| formula | space group | system | theory | result |
|---|---|---|---|---|
| CoIr | P4/nmm, no. 129 | P4/nmm-ordered, unlike-pair fraction 50% | PW91 | theoretical energy gap 0.0 eV |
| TaNb5N6 | Cm | - | r²SCAN | density 9.294 g/cm3; mean nearest-neighbor separation 2.215 angstrom; length of lattice vector a 10.70 angstrom; unit-cell edge length b 2.904 angstrom; lattice parameter c 8.715 angstrom; β (conventional cell) 105.8 deg |
| Cd4S3Se | P3m1, no. 156 | under 2 GPa pressure | WC+SOC | theoretical energy gap 0.5 eV |
| Cu2CoAl | P-3m1, no. 164 | uniaxial strain ∥ [0001]: +1.5%, transverse dimensions constant | PBEsol | electronic density of states near the Fermi level (within about 0.4 eV) 0.711 states/eV per atom; largest on-site spin moment 1.767 Bohr magnetons |